Simulation summary

According to r2SCAN, Sr2Pt (Pnnm) has an interband imaginary permittivity ε″ at 0.5 eV of 33, an interband imaginary permittivity ε″ at 0.75 eV of 28, an interband imaginary permittivity ε″ at 1 eV of 24, an interband imaginary permittivity ε″ at 1.25 eV of 20, an interband imaginary permittivity ε″ at 1.5 eV of 18 and an interband imaginary permittivity ε″ at 2 eV of 8.9.
According to r2SCAN, ScMo5 (C2/m) has an interband imaginary permittivity ε″ at 0.5 eV of 90, an interband imaginary permittivity ε″ at 0.75 eV of 64, an interband imaginary permittivity ε″ at 1 eV of 46, an interband imaginary permittivity ε″ at 1.25 eV of 40, an interband imaginary permittivity ε″ at 1.5 eV of 38 and an interband imaginary permittivity ε″ at 2 eV of 33.